First-principles data

| Crystal | Symmetry | System | Functional | Remark | Result |
|---|---|---|---|---|---|
| LaScAgGa | F-43m | neutral Sc-on-La antisite, 32-atom cell | DFT-HSE06 | - | electronic DOS in a window of about ±0.4 eV centered on the Fermi energy 0.575 states/eV per atom |
| andalusite (Al₂SiO₅) | - | O-site H (site 4 of 4), 1 out of 20 | DFT-r2SCAN | - | energy of substitution 7.59 eV |
| SnTiSSe₃ | Cm | freestanding sheet, 2-layer slab | HSE06+D3(BJ) | doubtful | vacuum work function 6.04 eV |
| MnPd4 | I4/m | (001) surface, 5.9 Å film | DFT-HSE06 | not the ground state; doubtful | vacuum work function 4.70 eV |
| GaRbPH | P3m1 | - | PET-MAD-S 1.6 (machine-learned potential) | - | formation energy per atom -0.47 eV atom⁻¹ |
| IrKCs₂F₆ | Fm3̄m | - | PET-MAD-S 1.6 (machine-learned potential) | - | lowest zone-center optical phonon frequency (negative if imaginary) 67.26 cm⁻¹ |
| InScYN₃ | Pmmn | (010) surface, t_film = 7.1 Å | DFT-r2SCAN | - | E_vac − E_VBM 3.90 eV |
| Zn₂NbMg | P4/mmm | - | DFT-r2SCAN | - | lattice constant a 2.947 Å; unit-cell edge length c 7.447 Å |